Compound, Case, Functional, Remark, Thermodynamic threshold (T = 0 K) [eV]
the gas-phase ion-pair formation e⁻ + AlH(SiH3) → AlH⁺ + SiH3⁻ + e⁻, -, B2GP-PLYP-D3(BJ)//ωB97X-D3(BJ), not checked against measurements, 8.42
the gas-phase dissociative electron attachment e⁻ + ZrH3(SH) → ZrH2(SH)⁻ (rearranged) + H, -, CCSD(T)//ωB97X-D3(BJ), not checked against measurements, -0.24
the gas-phase dissociative electron attachment e⁻ + isoprene → CH2CHCCH2 + CH3⁻, "parent molecule: 2-methyl-1,3-butadiene", CCSD(T)//ωB97X-D3(BJ), not checked against measurements, 3.86
gas-phase dissociative electron attachment e⁻ + TaF4(SMe) → TaF4 + SMe⁻, -, ωB97M-V//ωB97X-D3(BJ), not checked against measurements, 1.41
gas-phase dissociative ionization e⁻ + Ru(CO)(PMe3) → Ru(CO)⁺ + PMe3 + 2 e⁻, -, ωB97M-V//ωB97X-D3(BJ), not checked against measurements; far from the other functionals; a ground state's spin is unsure, 8.96
the gas-phase dissociative ionization e⁻ + SiH(OH) → Si(OH) + H⁺ + 2 e⁻, -, ωB97M-V//ωB97X-D3(BJ), not checked against measurements, 16.62
gas-phase dissociative ionization e⁻ + MoCl4(NMe2) → MoCl4 + NMe2⁺ + 2 e⁻, -, ωB97M-V//ωB97X-D3(BJ), "not checked against measurements; a ground state's spin is unsure; the ion is taken intact, though it has a lower isomer", 10.46
the gas-phase dissociative electron attachment e⁻ + Y(vinyl)Cl2 → Y(vinyl)Cl + Cl⁻, -, B2GP-PLYP-D3(BJ)//ωB97X-D3(BJ), not checked against measurements, 1.85
the gas-phase dissociative electron attachment e⁻ + Al(CH2tBu)Cl2 → AlCl2⁻ + CH2tBu, -, PBE0-D3(BJ)//ωB97X-D3(BJ), not checked against measurements, 1.07
the gas-phase ion-pair formation e⁻ + CdH2 → CdH⁺ + H⁻ + e⁻, -, ωB97M-V//ωB97X-D3(BJ), not checked against measurements, 9.84
H⁻ production by DEA to gas-phase AsH₂(SH) with AsH(SH) as the neutral fragment, -, CCSD(T)//ωB97X-D3(BJ), not checked against measurements, 2.16
the gas-phase dissociative ionization e⁻ + SeO(OH) → SeO⁺ + OH + 2 e⁻, -, PBE0-D3(BJ)//ωB97X-D3(BJ), not checked against measurements, 12.69